{"compound": "oxygen vacancy with incorporated hydrogen near the interface between amorphous Al₂O₃ and the amorphous In₃GaZn₂O₈ beneath it", "system": "d_int = 2.6 Å (in a-In₃GaZn₂O₈, from interface #1)", "method": "r2SCAN meta-GGA", "remark": "one site in one model; a metastable level in HSE06; the glass itself may hold the carrier; the passivant doesn't stay bonded at the defect; the same calculation in HSE06 missed its lab check", "ε(+2/+1) − E_VBM, a-In₃GaZn₂O₈ [eV]": 0.56}